Simulation summary

compound & space group & system & method & remark & density of states within about 0.4 eV of the Fermi level [states/eV per atom] & spin polarisation near the Fermi level [%] & net spin moment of the cell [μB] & largest spin moment on one atom [μB] \\
\hline
Ti$_{7}$Bi & I4/mmm, no. 139 & Mn$_\text{Ti}$ (next to 4 Bi and 8 Ti), 1/28 substitution & DFT-PBEsol & doubtful: it relaxed to a cell whose proportions differ from the given one's by over 8% & 1.306 & -3.15 & 6.028 & 3.459 \\